formula & symmetry & case & method & remark & step-edge binding energy Eb (most favourable terrace site to most favourable step site, positive for attraction to the step) [eV] & ΔE_step per unit step length (Sn, terrace → step) [meV/Å] & base-10 logarithm of the occupation of the most favourable step site relative to the most favourable terrace site (dilute Boltzmann approximation, 25 °C) & base-10 logarithm of the occupation of the most favourable step site relative to the most favourable terrace site (dilute Boltzmann approximation, 200 °C) & base-10 logarithm of the occupation of the most favourable step site relative to the most favourable terrace site (dilute Boltzmann approximation, 400 °C) \\
\hline
Cu & Fm-3m & solute Sn on the (111) surface, unreconstructed, with the B step (close-packed, with a triangular microfacet), on the vicinal (332) surface with terraces 11.7 Å wide, one Sn per 7.6 Å of step & r²SCAN+rVV10 on rescaled PBEsol geometries & not checked against measurements; sensitive to the k-mesh & 0.25 & -33 & 4.2 & 2.7 & 1.9 \\